{"compound": "TiNiSi-type MnNiSi", "method": "r2SCAN+rVV10", "volume [Å³/atom]": 11.9}
{"compound": "cubic V4Mo3Al intermetallic", "space_group": "Im-3m", "method": "r2SCAN", "volume [Å³/atom]": 14.3}
{"compound": "Ga2SbP", "space_group": "R3m", "method": "r2SCAN+rVV10", "volume [Å³/atom]": 24.1}
{"compound": "TlNdS2", "space_group": "R-3m", "method": "r2SCAN+rVV10", "volume [Å³/atom]": 27.7}